Q: What does r2SCAN ΔSCF on r2SCAN+rVV10 geometries give for a C atom (in C4F5; bonded to 2 F and C; C-F 1.32 to 1.33 Å, C-C 1.34 Å) of reacted hexafluorobutadiene (split into C4F5 (on O) and F (on Hf)) on aminated monoclinic HfO2(001) slab with 3.8 NH2 and 3.8 OH per nm², both in bridge sites (coverage 0.95 per nm²) (remark: not checked against measurements; the surface is metastable, as it has a lower form; other products may be lower)?
A: The C 1s binding energy minus that of C bonded to 2 F and C in gaseous C4F6 is -2.91 eV, the initial-state C 1s CLS vs. C with 2 F and one C as nearest neighbors in C4F6 vapor is -1.55 eV and the final-state contribution to the C 1s core-level shift relative to C bonded to 2 F and C in gas-phase C4F6 is -1.36 eV.

Task: estimate the r2SCAN ΔSCF on r2SCAN+rVV10 geometries result for a C atom (in C9H24N3O3Zr; bonded to 3 H and N; one of 3 alike) of the adsorbed product of the step O-Zr(NEtMe)3* + O3 → O-Zr(NEtMe)2(NMeCHMe-OOOH)* (earlier: Zr(NEtMe)4 binds at O-H and loses NEtMe as HNEtMe) on α-cristobalite SiO2(101) surface with 4.9 single silanol groups per nm² (coverage 0.61 per nm²) (remark: not checked against measurements; the product may have lower forms).
Answer: C 1s core-level binding-energy shift relative to C bonded to 3 H and N in gaseous Zr(NEtMe)4, averaged over 4 such atoms -0.07 eV, initial-state part of the C 1s shift (relative to C bonded to 3 H and N in gaseous Zr(NEtMe)4, a mean over 4 such atoms) 0.36 eV and final-state (screening) part of the C 1s shift (relative to C bonded to 3 H and N in gaseous Zr(NEtMe)4, a mean over 4 such atoms) -0.43 eV

Task: estimate the HSE06 ΔSCF result for a C atom (bonded to 3 Si at 1.79 to 1.80 Å; 2.3 Å from the defect's centre; 1.0 Å into the 4H-SiC from the interface at the Si face (0001) of 4H-SiC) at a Si vacancy with added 3 H (charge -1; 3.4 Å into the 4H-SiC from the interface at the Si face (0001) of 4H-SiC) in a stack of SiO2 on the polar faces of 4H-SiC (remark: atoms' shifts narrowly missed their lab check; one small model of the interface).
Answer: C 1s binding energy shift with respect to the same atom without the defect -2.17 eV

Q: What does RPBE ΔSCF on r2SCAN+rVV10 geometries give for a C atom (bonded to 3 H and N; one of 8 alike) of intact adsorbed Ti(NMe2)4 on bare Ru(0001) (coverage 0.99 per nm²) (remark: not checked against measurements)?
A: The core-level C 1s binding-energy shift (relative to C bonded to 3 H and N in gaseous Ti(NMe2)4, a mean over 8 such atoms, after adding the adsorbate-free surface's work function) is -0.52 eV.